DFT-HSE06 predicts that orthorhombic cesium palladium selenide Cs<sub>2</sub>Pd<sub>3</sub>Se<sub>4</sub> in Fmmm, #69 has a computed least direct gap of 2.14 eV and a computed band gap with spin-orbit coupling of 1.83 eV.
DFT-r2SCAN predicts that Sc24CrSe24S23 in P1 has a computed band gap of 0.00 eV.
r2SCAN+rVV10 predicts that Ti6N in P-31m has a density of 4.68 g/cm³, an energy above competing phases of 24 meV/atom, a cohesive energy of 5.52 eV/atom and a states at Fermi level of 0.75 per eV per atom.
DFT-r2SCAN gives the (10-11) face of hexagonal Gd-Co-Ga compound GdCo<sub>3</sub>Ga<sub>2</sub> in P6/mmm, #191 a surface energy of 1.75 J/m2.
DFT-r2SCAN predicts that Sm2PdO4 in I4/mmm has a volume of 13.6 Å³/atom.
DFT-r2SCAN gives monoclinic lanthanum yttrium scandium oxide La<sub>3</sub>YSc<sub>4</sub>O<sub>12</sub> in Pm, #6 a shear modulus of 86 GPa and a Young's modulus of 220 GPa.
DFT-r2SCAN predicts that SmBi3O6 in R3 (remark: 4f moments left out) has a net moment of 0.00 μB/atom.
DFT-r2SCAN gives the (10-2) face of monoclinic RbZn<sub>4</sub>(BO<sub>3</sub>)<sub>3</sub> in P2/c, #13 a surface energy of 0.64 J/m2.
r2SCAN+rVV10 predicts that orthorhombic ScGeTe<sub>4</sub> in Cmc2<sub>1</sub>, #36 has an elongation of the equilibrium shape of 1.67, a flatness of the equilibrium shape of 1.49, a share of the equilibrium shape on its main form of face of 34 %, a mean surface energy of the equilibrium shape of 0.302 J/m², a formation energy of a 5 nm particle of -0.493 eV per atom and a sphericity of the equilibrium shape of 0.86.
DFT-PBEsol predicts that the (100) face of orthorhombic copper cadmium vanadium oxide CuCdVO<sub>4</sub> in Cmcm, #63 has a surface energy of 0.54 J/m2.
the study of a defect (r2SCAN, along one configuration coordinate) predicts that In on Ge's site in GaGeO3 in P-31m has a width of the defect's emission band at half its height, at 300 K of 0.65 eV and a defect's Huang-Rhys factor of 14.4.
DFT-r2SCAN predicts that the (010) surface of Rh3SnBi2 in Cmcm has a work function of 4.40 eV.